Calculated properties

With binary-encounter-Bethe (BEB) theory on G0W0 levels//ωB97X-D3(BJ), we obtain for gaseous ZrCl3(OSiMe3) (name: trichloro(trimethylsiloxo)zirconium) (remark: not checked against measurements) a total electron-impact ionization cross section at 12 eV of 0.233 Å², a total electron-impact ionization cross section at 15 eV of 3.37 Å², a total electron-impact ionization cross section at 20 eV of 10.3 Å², a total electron-impact ionization cross section at 30 eV of 19.6 Å², a total electron-impact ionization cross section at 50 eV of 26.8 Å² and a total electron-impact ionization cross section at 70 eV of 28.2 Å². Calculations on gaseous Si3H8 (name: trisilane) with binary-encounter-Bethe (BEB) theory on G0W0 levels//ωB97X-D3(BJ) (remark: not checked against measurements) yield a total electron-impact ionization cross section at 12 eV of 0.464 Å², a total electron-impact ionization cross section at 15 eV of 2.64 Å², a total electron-impact ionization cross section at 20 eV of 6.43 Å², a total electron-impact ionization cross section at 30 eV of 11.2 Å², a total electron-impact ionization cross section at 50 eV of 13.8 Å² and a total electron-impact ionization cross section at 70 eV of 13.7 Å².